r²SCAN run on Ag2PtY5 (space group Pbam, No. 55) finished: mean Bader charge on yttrium atoms = 1.45 e, mean Bader charge on platinum atoms = -3.00 e, mean Bader charge on silver atoms = -2.12 e
r2SCAN+rVV10 run on C9H8Cl2O (space group P2_1/c, No. 14) finished: mean Bader charge on carbon atoms = 0.11 e, mean Bader charge on hydrogen atoms = 0.08 e, mean Bader charge on oxygen atoms = -1.19 e, mean Bader charge on chlorine atoms = -0.22 e
r2SCAN+rVV10 run on InGaThBr6 (space group P-31c) finished: mean Bader charge on indium atoms = 0.78 e, mean Bader charge on gallium atoms = 0.69 e, mean Bader charge on thorium atoms = 2.44 e, mean Bader charge on bromine atoms = -0.65 e
r²SCAN run on As2Cu2Sr (space group P4/nmm, No. 129) finished: mean Bader charge on strontium atoms = 1.42 e, mean Bader charge on copper atoms = 0.07 e, mean Bader charge on arsenic atoms = -0.78 e